Calculated properties

crystal; space group; system; method; remark; total magnetic moment per atom [μB/atom]
Co₄Cu₃Ni; Immm, no. 71; -; GGA-PBEsol; -; 0.9
Mo₂O₇Y₂; Fd3̄m, no. 227; (001) plane strained biaxially by +1%; r²SCAN; -; 0.4
CoFePt; P6₃/mmc, no. 194; -; AM05; -; 1.6
Co₃Cu₃Mo₄; P3m1, no. 156; -; r²SCAN; -; 0.4
MnNi₂PtW₂; P4mm, no. 99; (100) plane strained biaxially by -0.8%; HSE; -; 0.0
Cl₂F₂Ru; Cmmm, no. 65; -; HSE; not the ground state; 0.4
BiFeO₄; I4₁/a, no. 88; at p = 6 GPa; r²SCAN+rVV10; -; 0.5
Hf₂MoSe₆; C2/m, no. 12; -; DFT-LDA; -; 0.1